Simulation summary

Q: What does MACE-MPA-0 (machine-learned potential) give for rhombohedral CoNi₃Pd₄ (R3m)?
A: The energy of formation is 0.1 eV/atom.

Task: estimate the optB86b-vdW result for rhombohedral SnSHCl (R3m) (remark: doubtful: it includes the strain energy of another functional's geometry).
Answer: energy of formation -0.1 eV/atom

Q: What does MACE-MPA-0 (machine-learned potential) give for cubic Y₆In₂O (Fm3̄m)?
A: The energy of formation is -0.9 eV/atom.

Q: What does DFT-PBEsol give for trigonal PdAuAgSn₂ (P3m1)?
A: The energy of formation is -0.2 eV/atom.

Q: What does DFT-PBEsol give for tetragonal Al₂SnSe (I4̄2d)?
A: The energy of formation is -0.2 eV/atom.

Q: What does BEEF-vdW give for FePd2PtNi4 (Pm) (remark: doubtful: it includes the strain energy of another functional's geometry)?
A: The energy of formation is 0.0 eV/atom.

Task: estimate the rMS-RPBEl result for Ti6MoFe (I4/mmm) (remark: doubtful: it includes the strain energy of another functional's geometry).
Answer: energy of formation -0.1 eV/atom

Task: estimate the PET-MAD-S 1.6 (machine-learned potential) result for La2Pt4InSi3 (P-4m2).
Answer: energy of formation -1.1 eV/atom

Q: What does MS-PBEl give for orthorhombic CdSn₃TeSe₃ (Amm2) (remark: doubtful: it includes the strain energy of another functional's geometry)?
A: The energy of formation is -0.3 eV/atom.

Q: What does MS2 give for orthorhombic MgLaYO₄ (Aem2) (remark: doubtful: it includes the strain energy of another functional's geometry)?
A: The energy of formation is -3.4 eV/atom.

Q: What does HSE06+D3(BJ) give for monoclinic C₂H₄N₄ (P2₁/c) (remark: doubtful: it includes the strain energy of another functional's geometry)?
A: The energy of formation is 0.0 eV/atom.

Task: estimate the rSCAN result for tetragonal In₅N₃As₂ (I4/mmm) (remark: doubtful: it includes the strain energy of another functional's geometry).
Answer: energy of formation 0.3 eV/atom

Q: What does DFT (LDA) give for monoclinic Cu₂Te (C2/m)?
A: The energy of formation is 0.0 eV/atom.
Experimentally, Cu2Te (phase not stated) has a formation enthalpy of -41.8 kJ/mol, or -0.144 eV/atom (298.15 K).

Task: estimate the vdW-DF2 result for trigonal Pt₄Cu₃AgSb₈ (P3̄m1) (remark: doubtful: it includes the strain energy of another functional's geometry).
Answer: energy of formation 0.0 eV/atom

Q: What does DFT-r2SCAN give for orthorhombic Pb₂MgSnS₄ (Pmm2)?
A: The energy of formation is -0.8 eV/atom.

Task: estimate the DFT (LDA) result for monoclinic Co₇Ni₃ (C2/m) (remark: doubtful: it includes the strain energy of another functional's geometry).
Answer: energy of formation 0.0 eV/atom

Q: What does rVV10 give for monoclinic C₆H₈Br₂N₂Ni (P2/c)?
A: The energy of formation is -0.3 eV/atom.

Task: estimate the WC result for tetragonal PdIn₂F₅ (P4/mmm) (remark: doubtful: it includes the strain energy of another functional's geometry).
Answer: energy of formation -1.4 eV/atom

Q: What does DFT-PBEsol give for tetragonal AuZn₂Ag (P4/mmm)?
A: The energy of formation is -0.1 eV/atom.

Q: What does DFT-HSE06 give for hexagonal La₂AsTe (P6₃/mmc)?
A: The energy of formation is -1.9 eV/atom.

Q: What does RPA@r2SCAN give for hexagonal ZrTaGa₄ (P6/mmm)?
A: The energy of formation is -0.2 eV/atom.

Q: What does PET-OMat-S (machine-learned potential) give for trigonal Cs₂CuNiCl₆ (P3̄m1)?
A: The energy of formation is -1.3 eV/atom.

Q: What does LAK give for orthorhombic Ba₂PdO₃ (Immm) (remark: doubtful: it includes the strain energy of another functional's geometry)?
A: The energy of formation is -2.3 eV/atom.

Q: What does HSE06+D3(BJ) give for monoclinic C₁₀H₁₀F₄N₂Pt (C2/m)?
A: The energy of formation is -0.4 eV/atom.